Simulation summary

KTaN2 [Pna2_1, no. 33] by r2SCAN meta-GGA => shear modulus 32 GPa, Young's modulus 80 GPa
PtGaSi [F-43m, no. 216] by r2SCAN meta-GGA => shear modulus 22 GPa, Young's modulus 62 GPa
SrPdO3 [Pbca, no. 61] by r2SCAN meta-GGA => shear modulus 43 GPa, Young's modulus 110 GPa
Nd3SbTe3 [P2_13, no. 198] by DFT (PBEsol) => shear modulus 38 GPa, Young's modulus 94 GPa